First-principles data

At the PBEsol level, HgZn3S4 (P-4m2) (-1.2% biaxial strain in the (001) plane) shows an out-of-plane strain normal to (001) of 1.505 %.
At the PBE level, Ba2Zr2N3F3 (P4mm) (-1.5% biaxial strain in the (001) plane) shows an out-of-plane strain normal to (001) of 1.682 %.
According to PBEsol, BaCaRuO4 (No. 107) (under biaxial strain of -2% in the (001) plane) has an out-of-plane strain normal to (001) of 1.307 %.
At the r2SCAN level, Ca2LaCP (No. 99) (under biaxial strain of -0.75% in the (001) plane) shows an out-of-plane strain normal to (001) of 0.802 %.
According to PBE, Hf2AgCd (No. 99) (under biaxial strain of +3% in the (001) plane) has an out-of-plane strain normal to (001) of -4.069 %.
According to r2SCAN, TiTa2Nb2Ru5 (No. 123) (under biaxial strain of -1.5% in the (001) plane) has an out-of-plane strain normal to (001) of 1.452 %.
At the PBE level, CaAgCoAs2 (No. 119) (under biaxial strain of -0.5% in the (001) plane) shows an out-of-plane strain normal to (001) of 0.850 %.
At the PBEsol level, MnFe2Pd2Ni7 (P4mm) (+2% biaxial strain in the (001) plane) shows an out-of-plane strain normal to (001) of -2.431 %.